First-principles data

We ran PBE on L10 NiZn (P4/mmm) and found that its density of states within about 0.2 eV of the Fermi energy is 0.312 states/eV per atom and its avg. Fermi velocity vF is 7.254 10⁵ m/s.
When AgAl3 (P63/mmc) is calculated with PBEsol, the density of states within about 0.2 eV of the Fermi energy is 0.453 states/eV per atom.
We ran r2SCAN on rhombohedral TaMo (R-3m) (biaxially strained by +1.5% in the (0001) plane) and found that its density of states within about 0.2 eV of the Fermi energy is 0.782 states/eV per atom and its avg. in-plane stress (+ = tension) is 4.602 GPa.
When NaAg4Bi2 (R-3m) is calculated with WC, the density of states within about 0.2 eV of the Fermi energy is 0.283 states/eV per atom.
When rhombohedral In4BP3Sb2 (R3m) is calculated with r2SCAN, the density of states within about 0.2 eV of the Fermi energy is 0.128 states/eV per atom.
When monoclinic CoNi3Ge2Si2 (Pm) (+1.6% biaxial (010) strain at constant perpendicular cell length) is calculated with PBE, the density of states within about 0.2 eV of the Fermi energy is 0.318 states/eV per atom, the strain energy is 6.399 meV atom⁻¹ and the avg. in-plane stress (+ = tension) is 4.950 GPa.
We ran PBEsol on orthorhombic NbWO4 (Cmmm) (+1.5% uniaxial deformation along [100]) and found that its density of states within about 0.2 eV of the Fermi energy is 0.477 states/eV per atom, its strain energy is 4.666 meV atom⁻¹ and its uniaxial tensile stress (negative in compression) is 8.953 GPa.
When Hf2Zr2NbN5 (Cm) is calculated with r2SCAN, the density of states within about 0.2 eV of the Fermi energy is 0.248 states/eV per atom.
We ran rSCAN on monoclinic TaVH (Cm) (biaxially strained by +1.5% in the (001) plane) and found that its density of states within about 0.2 eV of the Fermi energy is 0.566 states/eV per atom and its avg. Fermi velocity vF is 4.832 10⁵ m/s.
We ran PBEsol on orthorhombic V2O5 (Cmmm) (at the lattice parameters of Ta2O5) and found that its density of states within about 0.2 eV of the Fermi energy is 0.315 states/eV per atom.
We ran PBEsol on SbTe (P63/mmc) (started as NiAs type) and found that its density of states within about 0.2 eV of the Fermi energy is 0.531 states/eV per atom, its avg. Fermi velocity vF is 9.220 10⁵ m/s and its energy relative to the P-3m1 phase is 165.4 meV atom⁻¹.
We ran r2SCAN on hexagonal Mg6LuSc (P-6m2) ([11-20]–[0001] shear strain: +1.8%) and found that its density of states within about 0.2 eV of the Fermi energy is 0.802 states/eV per atom.
When trigonal TaWS2Se2 (P3m1) is calculated with PBE, the density of states within about 0.2 eV of the Fermi energy is 0.428 states/eV per atom.
We ran PBEsol on tetragonal ZrCd2 (I4/mmm) and found that its density of states within about 0.2 eV of the Fermi energy is 0.608 states/eV per atom and its avg. Fermi velocity vF is 5.634 10⁵ m/s.
When rhombohedral TiBiFe2O6 (R3) (under 6 GPa pressure) is calculated with LDA (remark: not the ground state), the density of states within about 0.2 eV of the Fermi energy is 0.846 states/eV per atom, the spin polarisation near the Fermi level is -50.18 % and the maximum atom-resolved spin moment is 3.528 μB.
We ran r2SCAN on rhombohedral RuNiGe4 (R-3m) (at the lattice parameters of RuNiSi4) and found that its density of states within about 0.2 eV of the Fermi energy is 0.316 states/eV per atom.
We ran PBEsol on WMoN2 (Pmc21) (-2.4% biaxial strain in the (010) plane) and found that its density of states within about 0.2 eV of the Fermi energy is 0.420 states/eV per atom and its avg. in-plane stress (+ = tension) is -18.55 GPa.
When rhombohedral Hf3V2N5 (R-3m) is calculated with LDA, the density of states within about 0.2 eV of the Fermi energy is 0.476 states/eV per atom.
We ran r2SCAN on cubic PtSi (F-43m) and found that its density of states within about 0.2 eV of the Fermi energy is 0.389 states/eV per atom, its avg. Fermi velocity vF is 9.948 10⁵ m/s and its energy relative to the Pnma phase is 265.4 meV atom⁻¹.
We ran LAK on Mg3CuO4 (Pm-3m) and found that its density of states within about 0.2 eV of the Fermi energy is 0.170 states/eV per atom.
When tetragonal IrPtAl2 (P4/mmm) (biaxially strained by +1% in the (001) plane) is calculated with WC, the density of states within about 0.2 eV of the Fermi energy is 0.258 states/eV per atom and the avg. Fermi velocity vF is 7.968 10⁵ m/s.
When hexagonal Pd4GeSn (P-6m2) (under 7.5 GPa pressure) is calculated with PBEsol, the density of states within about 0.2 eV of the Fermi energy is 0.434 states/eV per atom.
When tetragonal ZrTi2N3 (I4/mmm) (biaxially strained by -1% in the (001) plane) is calculated with LDA (VWN), the density of states within about 0.2 eV of the Fermi energy is 0.377 states/eV per atom.
We ran WC on trigonal Bi2SbS3 (P-3m1) and found that its density of states within about 0.2 eV of the Fermi energy is 0.527 states/eV per atom.
We ran r2SCAN on GaGeSbTe4 (I-4m2) and found that its density of states within about 0.2 eV of the Fermi energy is 0.421 states/eV per atom.
We ran PBE on Sc2Ag5Al (R-3m) (-3% uniaxial strain along [11-20], other dimensions held) and found that its density of states within about 0.2 eV of the Fermi energy is 0.592 states/eV per atom, its strain energy is 8.140 meV atom⁻¹ and its uniaxial tensile stress (negative in compression) is -4.871 GPa.
We ran PW91 on monoclinic Hf3TiN4 (C2/m) (biaxially strained by +1.5% in the (010) plane) and found that its density of states within about 0.2 eV of the Fermi energy is 0.384 states/eV per atom.
When fluorite-type NiSi2 (+2.4% uniaxial deformation along [001]) is calculated with LDA, the density of states within about 0.2 eV of the Fermi energy is 0.303 states/eV per atom and the avg. Fermi velocity vF is 6.930 10⁵ m/s.
When Fe4CoNi3 (I4/mmm) is calculated with WC, the density of states within about 0.2 eV of the Fermi energy is 0.818 states/eV per atom, the spin polarisation near the Fermi level is -42.61 % and the maximum atom-resolved spin moment is 2.575 μB.
We ran r2SCAN on hexagonal ZnSiN2 (P-6m2) and found that its density of states within about 0.2 eV of the Fermi energy is 0.256 states/eV per atom and its avg. Fermi velocity vF is 5.262 10⁵ m/s.
When TiWN (P31m) is calculated with PBE, the density of states within about 0.2 eV of the Fermi energy is 0.423 states/eV per atom, the Voigt–Reuss–Hill shear modulus is 152.3 GPa, the polycrystalline Young's modulus (Hill) is 385.0 GPa, the elastic stiffness constant C11 is 483.4 GPa, the elastic stiffness constant C12 is 154.8 GPa and the elastic stiffness constant C13 is 180.0 GPa.
When B2 NbRu (Pm-3m) is calculated with AM05, the density of states within about 0.2 eV of the Fermi energy is 1.525 states/eV per atom and the avg. Fermi velocity vF is 3.308 10⁵ m/s.